Simulation summary

formula & symmetry & case & functional & remark & result \\
\hline
Nb$_{2}$O$_{5}$Rb & Cmmm & -2.25% equibiaxial strain in (001) & r2SCAN meta-GGA & doubtful & strain-induced change in total energy 19.98 meV per atom \\
Ni$_{7}$PtSi$_{8}$ & Cm & ε_[010] = +1.5%, uniaxial & GFN1-xTB (tight binding) & doubtful: it relaxed to a cell whose proportions differ from the given one's by over 8% & strain-induced change in total energy 0.660 meV per atom; stress along the uniaxial loading direction (positive for tension) 0.556 GPa \\
ReO3-type tungsten(VI) oxide & - & (001)-plane biaxial strain: +1.5%, cell clamped out of plane & GGA-PBE & - & strain-induced change in total energy 11.93 meV per atom; half-trace of the in-plane stress tensor (compression negative) 8.937 GPa \\
CuInW2O8 & P2 & -1% uniaxial strain along [001] & PET-OMAD-S+D3(BJ) (machine-learned potential) & - & strain-induced change in total energy 0.597 meV per atom; stress along the uniaxial loading direction (positive for tension) -1.684 GPa \\